First-principles data

a freestanding HfO$_{2}$ membrane with (001) faces and 2 cation layers, derived from the polar oIII polymorph (Pca2_1) (polar along c, each face carrying 2 H$_{2}$O per 26 Å² cell, with 1 H⁺ fewer on the positive face and 1 more on the negative face) was studied in r2SCAN+rVV10 (remark: not checked against measurements), where its normalised mid-film polar displacement δ/δ$_{bulk}$ along the bulk displacement direction equals 112 %, its mid-film cation–anion polar displacement (in-plane magnitude) equals 0.018 Å and its mid-film polar displacement δ$_{z}$ (cations relative to anions, z toward the positive face) equals 0.321 Å.

Within r2SCAN+rVV10, a free-standing (111) film of 2 cation layers cut from polar orthorhombic (Pca21) ZrO2 (polar axis c, with 1 × (F⁻ added on the positive face and O replaced by F on the negative face) per 46 Å² cell) (remark: not checked against measurements) is found to have a normalised mid-film polar displacement δ/δ$_{bulk}$ along the bulk displacement direction of 85 %, a mid-film cation–anion polar displacement (in-plane magnitude) of 0.185 Å and a mid-film polar displacement δ$_{z}$ (cations relative to anions, z toward the positive face) of 0.170 Å.

a free-standing (001) film of 2 cation layers cut from polar orthorhombic (Pca21) Hf0.5Zr0.5O2 (polar axis c, Hf and Zr in alternate planes, with 2 H2O taken up on each face per 26 Å² cell) was studied in r2SCAN+rVV10 (remark: not checked against measurements; it may have no barrier to the lower form; only metastable), where its normalised mid-film polar displacement δ/δ$_{bulk}$ along the bulk displacement direction equals 28 %, its mid-film cation–anion polar displacement (in-plane magnitude) equals 0.051 Å and its mid-film polar displacement δ$_{z}$ (cations relative to anions, z toward the positive face) equals 0.082 Å.

a freestanding (10-10)-oriented film of wurtzite AlN (P63mc, 4 cation layers thick) (uncovered surfaces) was studied in r2SCAN+rVV10 (remark: not checked against measurements), where its normalised mid-film polar displacement δ/δ$_{bulk}$ along the bulk displacement direction equals 105 %, its mid-film cation–anion polar displacement (in-plane magnitude) equals 0.616 Å and its out-of-plane polar displacement of cations relative to anions at the film centre (magnitude) equals 0.000 Å.

a freestanding (10-10)-oriented film of wurtzite ZnO (P63mc, 3 cation layers thick) (uncovered surfaces) was studied in r2SCAN+rVV10 (remark: not checked against measurements), where its normalised mid-film polar displacement δ/δ$_{bulk}$ along the bulk displacement direction equals 110 %, its mid-film cation–anion polar displacement (in-plane magnitude) equals 0.685 Å and its out-of-plane polar displacement of cations relative to anions at the film centre (magnitude) equals 0.000 Å.